Q: What does B2GP-PLYP-D3(BJ)//ωB97X-D3(BJ) give for the dissociative attachment process e + MoS3 → S + MoS2⁻ in the gas phase (remark: not checked against measurements)?
A: The thermochemical threshold energy at 0 K is 2.41 eV.

Q: What does ωB97M-V/SMD//B3LYP-D4 give for the aqueous HF + H3O⁺ etch step on an oxidized Ti nitride surface (cluster TiF3-NH2, Ti-N bond broken) (3 additional explicit water molecules, 1 M preassociated etchant, incoming ligand binds to the metal first) (remark: this method missed its lab check; includes the metal's uptake of water; the metal may hold too few waters)?
A: The electronic energy of the reactant complex relative to the separated reactants is -176.2 kJ/mol, the electronic energy of the first transition state relative to the separated reactants (Ti-F forms and H transfer) is -127.1 kJ/mol, the electronic energy of the intermediate relative to the separated reactants (with the bond whole and a new group other than water on the metal) is -206.9 kJ/mol, the electronic energy of the second transition state relative to the separated reactants (Ti-N breaks and H transfer) is -147.6 kJ/mol and the electronic energy of the product complex relative to the separated reactants is -254.1 kJ/mol.

Q: What does LDA give for polar orthorhombic (Pca21) Hf0.5Zr0.5O2 with Sb on 6.25% of the cation sites and compensating vacancies on 1.56% of the O sites (cell relaxed to zero stress, single Hf15Zr15Sb2O63 SQS, all units switched together through Pbcm, oxygen penetrating the cation planes) (remark: the same calculation in r2SCAN+rVV10 missed its lab check; real films switch at far lower fields)?
A: The intrinsic coercive field from the path's steepest slope (forward) is 15.1 MV/cm and the intrinsic coercive field from the path's steepest slope (backward) is 16.1 MV/cm.

Task: estimate the r2SCAN+rVV10 result for an O atom (bonded to C, and to Zn of the surface; accepting an H bond from O) of intact adsorbed hexafluoroacetylacetone (enol) on bare non-crystalline InGaZnO4 (surface concentration Γ = 0.86 nm⁻²) (remark: one small patch, and a learned potential made the glass; at best metastable, as a reacted form is lower; a bond of the surface opens).
Answer: bond length O-C 1.33 Å, bond length O-Zn (to the surface) 1.99 Å, hydrogen-bond length from H to its acceptor (accepted from O) 1.39 Å and height above the adsorbate-free surface's top heavy atom 0.2 Å

Q: What does HSE06 ΔSCF on r2SCAN+rVV10 geometries give for a surface O atom (bonded to H and Si, and to Ta of the adsorbate; 0.1 Å above the adsorbate-free surface's top heavy atom) beside intact adsorbed Ta(NMe2)5 on Si(100)-(2×1), with one OH and one H on each dimer, and every OH on the same side of the row (coverage 0.85 per nm²) (remark: its lab check passed, but had no case like this)?
A: The core-level O 1s binding energy (from the vacuum level of the adsorbate-free surface, calibrated to one measured line) is 536.56 eV.

Task: estimate the scalar-relativistic r2SCAN result for the isolated neutral Se–Ru diatomic system (minimum-energy electronic state among those found).
Answer: highest occupied orbital energy (1.3 Å apart) -4.37 eV, highest occupied orbital energy (1.4 Å apart) -4.51 eV, highest occupied orbital energy (1.5 Å apart) -4.58 eV, highest occupied orbital energy (1.6 Å apart) -4.61 eV, highest occupied orbital energy (1.8 Å apart) -4.89 eV and highest occupied orbital energy (2 Å apart) -5.05 eV

Task: estimate the r2SCAN+rVV10 result for a slab model of the monoclinic ZrO2 (111) surface (P21/c, free-standing, 8 cation layers) (double-sided H2O adsorption, 4 per side per 49 Å² cell) (remark: not checked against measurements; sensitive to the arrangement of H; the k-mesh can miss a band edge).
Answer: electron affinity (from the bulk band edge, mean of both faces) 2.27 eV

Task: estimate the ωB97M-V//ωB97X-D3(BJ) result for the gas-phase electron-impact dissociative ionization PdO(OH) + e⁻ → O⁺ + Pd(OH) + 2e⁻ (remark: not checked against measurements).
Answer: thermochemical threshold energy at 0 K 16.28 eV

Q: What does r2SCAN+rVV10 give for bilayer WSe2 (0° twist, sliding from AbA BcB to AbA CaC) (under -1% biaxial strain, stacking listed bottom to top, anions in uppercase) (remark: not checked against measurements)?
A: The peak interlayer shear stress is 395 MPa, the 2D elastic constant C11 of one layer is 142.2 N/m and the 2D elastic constant C12 of one layer is 27.2 N/m.

Q: What does optB88-vdW//rev-vdW-DF2 give for the Al/Co-terminated CoAl(110) surface with adsorbed Al(N(CH3)2)2Cl (remark: the same calculation in rev-vdW-DF2 missed its lab check)?
A: The adsorption energy (negative if bound) is -2.74 eV and the formation energy (against Al(s), CH4(g), NH3(g), HCl(g) and H2(g)) is -0.88 eV.

Q: What does HSE06 on r2SCAN+rVV10 geometries give for polar orthorhombic (Pca21) ZrO2 with Er on 6.25% of the cation sites and compensating vacancies on 1.56% of the O sites (cell relaxed to zero stress, single Zr30Er2O63 SQS, lowest-energy polarization inversion path found with no imposed uniformity, 32 f.u.) (remark: not checked against measurements)?
A: The switching barrier is 27.5 meV per formula unit.

Task: estimate the r2SCAN+rVV10 result for polar orthorhombic (Pca21) HfO2 with Sr on 3.12% of the cation sites and compensating vacancies on 1.56% of the O sites ((001) film at -1% biaxial strain, one quasi-random Hf31SrO63 cell, lowest unconstrained path found for polarization reversal in 32 formula units) (remark: not checked against measurements; the path passes a structure below both polar states).
Answer: switching barrier 33.2 meV per formula unit

Q: What does r2SCAN on HSE06 geometries give for interstitial Pt in alpha-quartz SiO2 [P3221] (charge -1, spin 1/2, about C1 symmetry, nucleus: Si with 4 O at 1.66 to 1.86 Å and 1 Pt at 2.20 Å, 2.2 Å from the atom with the most spin) (remark: this charge is never the stable one)?
A: The net spin on the atom (in its Voronoi cell) is 0.049 electrons.

Q: What does rev-vdW-DF2 give for Ta(NH2)Br5 adsorbed on (10-11)-oriented ε-TaN terminated by nitrogen atoms (remark: some starts fell apart, so it may be short-lived)?
A: The shortest bond from adsorbate Br to surface Ta is 2.66 Å, the longest Ta-Br bond length within the adsorbate is 3.10 Å, the Ta-N bond length within the adsorbate is 1.94 Å and the N-H bond length within the adsorbate is 1.02 Å.

Task: estimate the GGA-PBEsol result for Ta migration by the vacancy mechanism in rock-salt TiN [Fm-3m] (path: the lowest for long-range travel, on Ti's site, paired with a vacancy of Ti) (remark: a rival form or path lies close; it may have changed its form; not checked against measurements).
Answer: migration barrier at -2% biaxial strain in the (001) plane in the most favourable orientation 5.025 eV

Q: What does r²SCAN give for Ni substituting for Si at the metastable form of the coincidence interface of Si-terminated NiSi2(111) with O-terminated α-quartz SiO2(0001) (Si-site antisite 3.5 Å from the interface, one per 0.88 nm², 7:4 cell match, 19.1° rotation, SiO2 strain 2.4% and 2.4%) (remark: not checked against measurements; an idealized interface, with no sites tried inside the SiO2; the partner has distorted; the clean interface may be only metastable)?
A: The segregation energy from a substitutional site in bulk NiSi2 (negative if bound) is 1.56 eV.

Task: estimate the RPBE//rev-vdW-DF2 result for the reaction Ni(acac)* → Ni* + acac* on Al/Ni-terminated NiAl(110) precovered with 12.8 Al per nm² (0.94 nm² cell, acac: acetylacetonate) (remark: this method puts whole depositions too far uphill; an adsorbed state may be short-lived; the surface itself rearranges).
Answer: reaction energy (each species adsorbed separately) -0.77 eV

Task: estimate the GGA-PBEsol result for Al_i diffusion in zincblende GaAs [F-43m, No. 216] (path: the lowest for long-range travel, charge +3) (remark: the same calculation in r2SCAN missed its lab check).
Answer: migration volume (positive if pressure raises the barrier) 1.6 Å³, slope of the migration barrier with tensile biaxial strain in the (001) plane -8 meV/%, slope of the migration barrier with tensile strain under uniaxial stress along [110] (minimum over orientations) -8 meV/% and slope of the migration barrier with tensile strain under uniaxial stress along [110] (maximum over orientations) 1 meV/%

Q: What does DD-PBE0 on HSE06 geometries give for a Ti vacancy (V_Ti) in tetragonal SrTiO3 (charge -1, spin 1/2, about C1 symmetry, nucleus: O with 1 O at 1.32 Å, 1 Ti at 2.39 Å and 4 Sr at 2.74 to 2.84 Å, 1.32 Å from the atom with the most spin) (remark: this charge is never the stable one; the state is in doubt; some of the distortion may be the host's own)?
A: The isotropic ¹⁷O hyperfine coupling a is -33.7 MHz, the axial ¹⁷O hyperfine coupling b (A∥ = a + 2b) is -74.8 MHz and the net spin on the atom (in its Voronoi cell) is 0.428 electrons.

Task: estimate the ωB97M-V//r2SCAN+rVV10 result for the reaction Al* + 3 F* + 3 SiH4(g) → Al vacancy + AlH3(g) + 3 SiH3F(g) at a top Al atom (originally bonded to 3 O and 3 F) on F-terminated α-Al2O3(0001) (15.3 F/nm²) (1.37 nm² slab cell) (remark: r2SCAN+rVV10 missed its lab check on which materials etch).
Answer: overall reaction energy per atom removed 6.41 eV

Q: What does HSE give for Nb3S4 [P6_3/m, No. 176] (at the r2SCAN equilibrium geometry)?
A: The ballistic conductance per area (across the (0001) plane) is 0.293 ×10¹⁵ S/m², the ballistic conductance per area (across the (10-10) plane) is 0.0720 ×10¹⁵ S/m², the ballistic conductance per area (across the (11-20) plane) is 0.0725 ×10¹⁵ S/m² and the ballistic conductance per area (across the (10-11) plane) is 0.272 ×10¹⁵ S/m².

Q: What does ωB97M-V//ωB97X-D3(BJ) give for gaseous InH3(PH3) (name: trihydrido(phosphine)indium)?
A: The H 1s share of the orbital emptied by vertical ionization is 67 %, the In 5p share of the orbital emptied by vertical ionization is 28 % and the root-mean-square radius of the orbital emptied by vertical ionization is 1.8 Å.

Q: What does rev-vdW-DF2 give for Cu substituting for one Pt atom at a depth of 2.3 Å in Pt(111)?
A: The height of Cu above the clean surface's top atoms is -2.31 Å, the displacement of Cu from the lattice site is 0.01 Å, the distance from Cu to the nearest Pt is 2.75 Å, the Bader charge of Cu is 0.45 e and the largest displacement of a host atom is 0.08 Å.

Task: estimate the HSE06-D3(BJ)//r2SCAN+rVV10 result for the etch reaction CuCl2(s) + 2 THF(g) → CuCl2(THF)2(g) of bulk CuCl2 [C2/m] (remark: only r2SCAN+rVV10 has a lab check's verdict).
Answer: overall reaction energy per atom removed 0.51 eV

Q: What does LAK on r2SCAN geometries give for an O atom (bonded to 1 Ga and 3 Zn; 3.92 Å from the defect) at interstitial H (charge -1; as H on metal; nearest metals Zn at 1.7 Å, Zn at 1.7 Å, Zn at 2.8 Å, Ga at 2.8 Å and Zn at 3.1 Å) in amorphous Ga-Zn oxide (Ga:Zn = 1:2) (remark: such values missed their lab check; a learned potential made the glass; usually not the lowest form at this charge; the sign means little, as η is near 1)?
A: The quadrupole coupling C_Q of ¹⁷O is -2.22 MHz.

Q: What does DD-RSH-CAM give for a Rh dopant on an Y site (Rh_Y) in cubic Y2O3 (8a site, CN = 6 (O), d_avg = 2.28 Å) (remark: this charge state isn't settled)?
A: The distance from the Rh atom to its nearest neighbour, O (charge 0) is 2.13 Å, the displacement of the Rh atom from the lattice site (charge 0) is 0.00 Å, the distance from the Rh atom to its nearest neighbour, O (charge -1) is 2.20 Å, the displacement of the Rh atom from the lattice site (charge -1) is 0.00 Å, the distance from the Rh atom to its nearest neighbour, O (charge -2) is 2.50 Å and the displacement of the Rh atom from the lattice site (charge -2) is 0.00 Å.

Q: What does LDA give for perovskite-type SrHfO3 with 1 Sr atom and 1 O atom removed from a cell of 8 formula units (stress-free Pm cell, most stable ordering found, pseudocubic frame with a ≤ b ≤ c, single-domain state at 0 K, strain held fixed) (remark: the same calculation in r2SCAN+rVV10 missed its lab check)?
A: The mean static permittivity is 23.9, the static permittivity along a is 24.1, the static permittivity along b is 22.9 and the static permittivity along c is 24.5.

Q: What does RPBE on rescaled PBEsol geometries give for the close-packed ledges of alternating A and B character on the (0001) surface plane of Co [P6_3/mmc, No. 194] (average of the two alternating single-layer steps on the unreconstructed stepped (01-16) surface with 6.4 Å wide terraces) (remark: the same calculation in r2SCAN+rVV10 missed its lab check)?
A: The step formation energy per period is 388 meV and the step formation energy per length is 154.4 meV/Å.

Task: estimate the ωB97M-V//ωB97X-D3(BJ) result for the gas-phase dissociation CrCp2⁺ → CrCp + Cp⁺ (remark: not checked against measurements).
Answer: dissociation energy at 0 K 6.71 eV

Task: estimate the harmonic transition-state theory on rev-vdW-DF2 result for cyclo[CCCH2CHCCCH2CH]* → CCH2CHCCCH2CHC* on Ir(111) (remark: this method missed its lab check on barriers).
Answer: log10 of the forward rate constant in s⁻¹ (200 °C) 0.5, log10 of the forward rate constant in s⁻¹ (300 °C) 2.8, log10 of the forward rate constant in s⁻¹ (400 °C) 4.4 and log10 of the backward rate constant in s⁻¹ (300 °C) -3.1

Task: estimate the r²SCAN result for Ta at the [1-10] Σ11 (113) symmetric tilt grain boundary in bcc Mo (solute replacing Mo at 3.8 Å from the GB plane, coverage of 1 atom per 0.99 nm²) (remark: this method missed its lab check).
Answer: segregation energy from a substitutional site in bulk Mo (negative if bound) 0.06 eV

Q: What does r²SCAN give for an O atom (bonded to 1 In, 2 Ga and 1 Zn; to 1 In and 2 Zn without the defect; 3.46 Å from the defect) at interstitial H (charge -1; as a hydroxyl; nearest metals In at 2.5 Å, Zn at 2.5 Å, In at 2.9 Å, Zn at 3.0 Å and In at 3.2 Å) in amorphous In-Ga-Zn-O (In:Ga:Zn = 2:2:1) (remark: not checked against measurements; a learned potential made the glass; metals trap two of the electrons, and in HSE06 such forms are almost never as stable as charge +1; includes a lasting rearrangement of the glass; without the cell's charged background, about 0.2 eV higher per unit of positive charge; with the core hole its sign may differ)?
A: The initial-state O 1s binding-energy shift (relative to its element's mean in the defect-free film) is -0.47 eV and the initial-state O 1s binding-energy shift (relative to the same atom without the defect) is -0.13 eV.